Calculated properties

Calculations on an unsupported 6-cation-layer Hf0.5Zr0.5O2 (001) slab cleaved from the monoclinic P21/c phase (Hf and Zr in alternate planes, 2×1 cell, bare, doped with 2 Sc for Hf and 1 O vacancy per 53 Å² cell, dopants in the outermost cation layer at the face with the lower vacuum level before doping) with r2SCAN on r2SCAN+rVV10 geometries (remark: the same calculation in r2SCAN+rVV10 missed its lab check) yield a Sc segregation energy relative to the central layer of the film, negative for favorable segregation of -0.784 eV per Sc.